InGa2P3 in I-4m2, (100) surface, 7.9 Å film
functional: DFT-LDA
electron affinity: 4.39 eV

L12-ordered Fe₃Pd, (111) surface, 4.2-Å-thick slab
functional: r2SCAN+rVV10
remark: doubtful: it includes the strain energy of another functional's geometry
surface energy: 2.30 J/m²

SnSi5C3Ge3 in P1, P substituting for Ge (site 1 of 3), 1 in 6
functional: r2SCAN meta-GGA
density of states within about 0.4 eV of the Fermi level: 0.135 states/eV per atom

ordered In₀.₅Ga₀.₅Se in P-3m1, no. 164, substitutional silicon on the gallium site (Si_Ga), biaxial ε∥ = -1.2% on (0001), doping level 1/8
functional: LDA+U
calculated gap between filled and empty levels: 0.000 eV

K2PdC2 in P-3m1, (11-20) surface, 7.8 Å film
functional: DFT-LDA
ionization energy: 3.17 eV

Ca₂CdC₃N₆ in C2/m, no. 12
functional: rev-vdW-DF2
electron effective mass: 0.94 electron masses

MnP-type PtGe in Pnma
functional: r2SCAN meta-GGA
density of states within about 0.2 eV of the Fermi level: 0.222 states/eV per atom

ordered GaS₀.₅Se₀.₅ in P-6m2, no. 187
functional: PBE+D3(BJ)
bulk modulus: 33 GPa

Hf3O8 in Cmmm
functional: DFT (PBE)
lattice constant a: 6.706 Å
lattice constant b: 11.19 Å
lattice constant c: 4.098 Å
density: 7.167 g/cm³
mean distance to the nearest neighbour: 2.065 Å
shortest distance between two atoms: 2.049 Å

ordered W₀.₅Mo₀.₅N in P3m1, no. 156, neutral nitrogen vacancy (V_N) (site 3 of 4), 32-atom cell, chemical potentials of the pure elements
functional: PET-OMAD-S (machine-learned potential)
formation energy: 1.33 eV

Ti₄CoIr₃Sb₄ in P-43m, no. 215
functional: r2SCAN meta-GGA
electron effective mass: 0.71 electron masses

dicalcium cuprate (Ca₂CuO₃) in Immm, no. 71, (010) surface, 7.6-Å-thick slab
functional: DFT (PBEsol)
mean distance to the nearest neighbour: 2.028 Å
distance between the film's outermost nuclei: 6.000 Å
shortest distance between two atoms: 1.849 Å

Bi2InSbTe6, sheet
functional: PBE0@PBE
remark: doubtful
electron affinity: 4.16 eV

VMoN₂ in P6₃/mmc, no. 194, (11-20) surface, 6.9-Å-thick slab
functional: r2SCAN meta-GGA
work function: 3.94 eV

ZrGeSb in P4/nmm, no. 129, (100) surface, 5.7-Å-thick slab
functional: DFT (PBE)
remark: doubtful
density of states within about 0.2 eV of the Fermi level: 0.681 states/eV per atom

ScNbC₂ in R-3m, no. 166, (11-20) surface, 4.8-Å-thick slab
functional: DFT (PBE)
surface energy: 3.11 J/m²